First-principles data

[r²SCAN] CuAu-I AlGaAs₂, substitutional Ce on the Al site (Ce_{Al}), chemically ordered alloy: distance from the Ce atom to its nearest neighbour, As (charge +1) = 2.70 Å, displacement of the Ce atom from the lattice site (charge +1) = 1.23 Å, distance from the Ce atom to its nearest neighbour, As (charge 0) = 2.79 Å, displacement of the Ce atom from the lattice site (charge 0) = 0.05 Å